We ran RPBE on an O₂Si≡Si• centre near the SiO2/Si(001) interface, model 2 (0.9 Å into the amorphous SiO2 from interface 1, total charge 0, reaction: Si• + NH3 → Si-NH2 + H) (remark: one path at one site in one model; the bonds that change differ from those named; the released atom ends up bonded, not free; not checked against measurements) and found that its energy of the transition state relative to the neutral dangling bond alone and NH3 in the gas is 1.12 eV.

We ran r2SCAN+rVV10 on polar orthorhombic (Pca21) HfO2 with Ni on 6.25% of the cation sites and compensating vacancies on 3.12% of the O sites (stress-free, one quasi-random Hf30Ni2O62 cell) and found that its volume per cation site is 33.04 Å³, its mean polar displacement of the anions from their fluorite sites is 0.247 Å and its net spin moment of the cell (from a start with parallel spins) is 4 μB.

We ran r²SCAN on a Zn atom (neighbours O at 1.97, 2.01 and 2.01 Å; H at 1.80 Å; nearest metal Ga at 2.78 Å; 1.8 Å from the defect) at an O vacancy holding one H (charge +1; as H on metal; the missing O was bonded to 1 In, 1 Ga and 1 Zn; nearest metals Ga at 1.8 Å, Zn at 1.9 Å, In at 2.2 Å, Zn at 3.2 Å and Ga at 3.2 Å) in a-InGaZnO4 obtained at a quenching rate of 270 K ps⁻¹ (remark: such values missed their lab check; a learned potential made the glass) and found that its quadrupole coupling C_Q of ⁶⁷Zn is -20.0 MHz and its field-gradient asymmetry η is 0.76.

We ran GGA-PBEsol on a Cd-on-C substitution (CdC) in 3C-carborundum (defect charge of +4) (remark: from a small supercell, whose images affect the defect strongly) and found that its distance from Cd to Si (the 4 nearest Si) is 2.40 Å and its stretching force constant between Cd and Si (the 4 nearest Si) is 8.8 eV/Å².

When an O atom (neighbours Zn at 1.93 Å (which has 4 O), Zn at 1.98 Å (4 O), Zn at 2.05 Å (5 O), In at 2.09 Å (6 O)) in In-Zn-O in the amorphous phase (In:Zn at. ratio 1:3) (pristine structure from quench run 1) is calculated with LAK ΔSCF on r2SCAN geometries (remark: not checked against measurements; a learned potential made the glass), the core-level O 1s binding-energy shift (relative to its element's mean in the defect-free film) is 0.06 eV.

We ran r²SCAN on an O atom (bonded to 3 In and 1 Zn; to 3 In without the defect; 2.53 Å from the defect) at interstitial H (charge -1; as H on metal; nearest metals In at 2.0 Å, In at 2.1 Å, In at 2.3 Å, Zn at 2.8 Å and Ga at 3.4 Å) in a-InGaZnO (In:Ga:Zn = 5:1:3) (remark: such values missed their lab check; a learned potential made the glass; usually not the lowest form at this charge; the sign means little, as η is near 1) and found that its quadrupole coupling C_Q of ¹⁷O is 3.36 MHz and its field-gradient asymmetry η is 0.97.

When the etch step (*Ge)2(*GeF)GeF → the surface without it + GeF2(g) (GeF2 leaving, with its neighbour's F; once the site has reacted with 1 F2) on dimer-reconstructed clean (100) surface of germanium, p(2×2) with buckled dimers (1.28 nm² surface cell) is calculated with rev-vdW-DF2//r2SCAN+rVV10 (remark: r2SCAN+rVV10 missed its lab check on desorption; for the first to leave a perfect terrace), the reaction energy (to the separated products) is 2.37 eV and the desorption energy of the gaseous product is 0.94 eV.

When polar orthorhombic (Pca21) HfO2 with Ba on 3.12% of the cation sites and compensating vacancies on 1.56% of the O sites (clamped to the polar phase's (111) plane at -2% biaxial strain, in its own lowest orientation, one quasi-random Hf31BaO63 cell) is calculated with r2SCAN+rVV10, the mean Bader charge of Ba is 1.52 e, the mean Bader charge of Hf is 2.72 e and the mean Bader charge of O is -1.36 e.

We ran r2SCAN+rVV10 on the reaction HfCl4 → HfCl3* + Cl* (dissociative adsorption) on bare α-quartz SiO2(0001), closed by siloxane bridges (1.44 nm² surface cell) and found that its zero-point correction to the adsorption energy before reaction is 0.01 eV.

When one hydrogen atom captured by a single vacancy in wolfram [Im-3m, No. 229] (H at a site neighboring 5 W) is calculated with RPBE on rescaled r2SCAN geometries (remark: it has a very soft mode at the vacancy, so its vibrations are rough), the binding energy of interstitial H to the vacancy (positive if they attract, with zero-point energy from r2SCAN) is 1.33 eV.

When the etch step (*Ge)SiCl3 + Cl(g) → *Ge• + SiCl4(g) (Cl• breaking the last Si-Ge back bond, from the Si side; once the site has reacted with 2 Cl2; Ge in place of three of the site's Si neighbours) on Si(100)-(2×1) passivated with one Cl per dimer atom (two per dimer) (1.18 nm² surface cell) is calculated with HSE06-D3(BJ)//r2SCAN+rVV10 with a ωB97M-V cluster correction (remark: not checked against measurements; includes the strain of a crowded layer; other bonds change too), the desorption energy of the gaseous product is 0.39 eV.

We ran detailed balance with unit sticking on optB88-vdW//rev-vdW-DF2 on CH3CH2CH2CH3* on Al/Rh-terminated RhAl(110) (remark: the same calculation in rev-vdW-DF2 missed its lab check on binding energies) and found that its log10 of the desorption rate constant in s⁻¹ (200 °C) is 10.1, its log10 of the desorption rate constant in s⁻¹ (300 °C) is 11.0 and its log10 of the desorption rate constant in s⁻¹ (400 °C) is 11.7.